First-principles data

crystal & symmetry & system & functional & remark & result \\
\hline
zincblende GaAs & F$\bar{4}$3m, #216 & Cl substituting for As, in its lowest form at each charge & DD-r2SCAN & - & (2+/0) CTL above the VBM 1.08 eV; shift per unit pressure of the (+2/0) defect level measured from the valence band edge, E$_T$ − E$_V$ -31 meV/GPa; d[E$_C$ − ε(+2/0)]/dP 145 meV/GPa \\
CH$_3$NH$_2$(ads) → CH$_3$(ads) + NH$_2$(ads) on ZrSi$_2$(021) (Si termination, axis order c < a < b) & - & - & RPBE//rev-vdW-DF2 & - & barrier height from the adsorbed reactant to the transition state 1.42 eV; apparent activation energy relative to the gas-phase reactant 0.97 eV \\
[MnCl$_4$(H$_2$O)$_2$]⁻(aq) & - & octahedral, quintet & ωB97M-V/SMD//B3LYP-D4 with 12 explicit outer waters & - & combined IAO charge of all outer-sphere H2O molecules -0.09 e \\
alpha-quartz SiO2 & P3221 & P on Si's site, charge 0, spin 1/2, about C2 symmetry, nucleus: O with 2 Si at 1.61 to 1.62 Å, 4.09 Å from the atom with the most spin, mean of 2 alike & PBEsol on HSE06 geometries & this charge is never the stable one & isotropic part of the ¹⁷O hyperfine tensor -6.29 MHz; ¹⁷O anisotropic HFCC A$_{aniso}$ (A∥ = A$_{iso}$ + 2A_aniso) -2.06 MHz; ¹⁷O NQCC -4.77 MHz; spin-up minus spin-down electron count in the atom's Voronoi cell 0.013 electrons \\
AlN & P6$_3$mc, #186 & ordered substitutional alloy with Y occupying 1/6 of the Al sites, wurtzite structure, neutral Al5YN6 cell of symmetry P31m & r²SCAN & - & mean lattice parameter ⟨a⟩ (host-cell basis) 3.229 angstrom; mean c lattice constant per host cell 5.064 angstrom; misfit volume per Y solute atom with respect to the pure host 12.6 Å^3 \\
CH$_3$NCHC(CH$_2$)OH/δ-Ni$_2$Si(100) (Ni-terminated, axes b < a < c) & - & - & r2SCAN+rVV10//rev-vdW-DF2 & the same calculation in rev-vdW-DF2 missed its lab check on binding energies & Gibbs free energy change on adsorption (harmonic) at 200 °C and 10 Pa -0.99 eV; Gibbs free energy change on adsorption (harmonic) at 300 °C and 10 Pa -0.70 eV; Gibbs free energy change on adsorption (harmonic) at 400 °C and 10 Pa -0.42 eV \\
InGaZnO$_4$ in the amorphous state & - & O atom (bonded to 1 In, 1 Ga and 1 Zn at 1.84 to 2.08 Å), defect-free, quenched sample 7 & r2SCAN with semicore states & such values missed their lab check; a learned potential made the glass & ¹⁷O C_Q 3.89 MHz \\
gas-phase reaction SnCl2(NMe3) → SnCl2 + NMe3 & - & - & a collision-limit estimate on PBE0-D3(BJ) & not checked against measurements & log10 of an upper bound on the high-pressure rate constant in s⁻¹ at 200 °C 6.3; log10 of an upper bound on the high-pressure rate constant in s⁻¹ at 300 °C 8.4; log10 of an upper bound on the high-pressure rate constant in s⁻¹ at 400 °C 9.8 \\